Simulation summary

Q: What does LAK give for marcasite-type OsP2?
A: The calculated E_g (direct) is 1.127 eV.

Q: What does r2SCAN give for B4NP2As (R3m)?
A: The lowest zone-centre optic mode frequency (negative when imaginary) is 129.6 cm-1.

Task: estimate the PBEsol result for ZrTiMo2Si2 (P4mm, tetragonal).
Answer: formation energy per atom -0.60 eV/atom

Task: estimate the r2SCAN result for CaLaPdZn2 (Imm2, orthorhombic) (+2.4% (100) biaxial strain).
Answer: lowest zone-centre optic mode frequency (negative when imaginary) 71.91 cm-1

Task: estimate the LDA result for BaSrO8 (C2, monoclinic).
Answer: electronic DOS in a window of about ±0.4 eV centered on the Fermi energy 0.962 states/eV per atom and BaO4–SrO4 mixing energy (C2/c endmembers as reference) 9.333 meV per atom

Task: estimate the PET-OMat-S (machine-learned potential) result for Al6BP7 (R3m, rhombohedral).
Answer: lowest zone-centre optic mode frequency (negative when imaginary) 57.13 cm-1, average κ_L at room temperature 14.41 W/(m·K), basal-plane (⊥ c) lattice thermal conductivity at room temperature 13.58 W/(m·K), lattice contribution to the c-axis thermal conductivity at room temperature 16.07 W/(m·K) and lattice thermal conductivity (κ_xx + κ_yy + κ_zz)/3 at room temperature with one isotope per element 14.42 W/(m·K)

Q: What does r²SCAN+D4 give for CuPS3 (P42/mnm, tetragonal) (pressurized to 2 GPa) (remark: without LO-TO splitting)?
A: The maximum zone-center phonon frequency (no LO-TO splitting) is 583 cm-1.

Task: estimate the HSE06 result for chalcopyrite-type CuPN2 (-1.2% axial strain in the [001] direction).
Answer: calculated E_g (direct) 3.652 eV

Task: estimate the r²SCAN+rVV10 result for Sr2NbO4 (I4/mmm, tetragonal) (lattice parameters set to Ba2NbO4 values).
Answer: electronic DOS in a window of about ±0.2 eV centered on the Fermi energy 0.472 states/eV per atom

Q: What does r²SCAN+D3(BJ)-ATM give for K2MoOF5 (I4mm)?
A: The largest local spin magnetic moment μ_spin is 0.530 μB.

Task: estimate the LDA+SOC result for Hf2Co4AgAu (I4/mmm, tetragonal).
Answer: electronic DOS in a window of about ±0.4 eV centered on the Fermi energy 0.914 states/eV per atom, largest local spin magnetic moment μ_spin 0.478 μB and maximum absolute m_orb over all atomic sites 0.034 μB

Task: estimate the SevenNet-l3i5 (machine-learned potential) result for Fe4SbAs (Imma) (remark: doubtful: it relaxed to a cell whose proportions differ from the given one's by over 8%).
Answer: formation energy per atom -0.03 eV/atom

Task: estimate the DSH+SOC result for InGa6P7 (R3m, rhombohedral) (+1% (0001) biaxial strain).
Answer: calculated energy gap 2.00 eV

Task: estimate the LDA result for Cu2CdGeTe4 (I-42m, tetragonal) (pressurized to 2 GPa) (remark: without LO-TO splitting).
Answer: maximum zone-center phonon frequency (no LO-TO splitting) 234 cm-1

Q: What does r²SCAN-L give for NbOCl2Br (C2/m)?
A: The calculated energy gap is 2.30 eV.

Task: estimate the r²SCAN+SOC result for BaSrLa2Au8 (Immm) (remark: doubtful: it includes the strain energy of another functional's geometry).
Answer: formation energy per atom -0.84 eV/atom

Q: What does HISS give for Ru2GaAl (Fm-3m, cubic) (lattice parameters set to Co2GaAl values)?
A: The calculated energy gap is 0.00 eV.

Q: What does SCAN+rVV10 give for BeCd3Te4 (Amm2)?
A: The calculated energy gap is 1.29 eV.

Q: What does PBEsol give for BaCdB2O5 (C2, monoclinic)?
A: The effective mass of electrons is 0.54 m_e.

Task: estimate the r2SCAN result for BaPdSnSi2 (I4mm, tetragonal).
Answer: cell volume per atom 22.5 A^3/atom

Task: estimate the PET-OMAD-S (machine-learned potential) result for Cs2SnSb2 (Ibam, orthorhombic).
Answer: compression modulus 13 GPa

Task: estimate the r2SCAN result for cubic BAs (F-43m) (-2% uniaxial strain along [001]).
Answer: crystallographic density D_x 5.255 g cm⁻³, mean distance to the closest neighbouring atom 2.065 angstrom, minimum first-shell distance around B 2.065 angstrom, d_max from B to its first coordination shell 2.065 angstrom and strain averaged over the two transverse directions 0.408 %
Experiment gives unstrained BAs (F-43m) a density of 5.22 g/cm³.

Q: What does r²SCAN+D3(BJ) give for TiPt2Se5Te (Cm, monoclinic)?
A: The unit-cell edge length a is 6.269 angstrom, the lattice constant b is 10.96 angstrom, the lattice parameter c is 6.402 angstrom, the crystallographic density D_x is 7.627 g cm⁻³, the mean distance to the closest neighbouring atom is 2.509 angstrom and the conventional-cell β is 108.1 degrees.

Q: What does SCAN give for Fe3PdC (Pm-3m)?
A: The formation energy per atom is 0.02 eV/atom.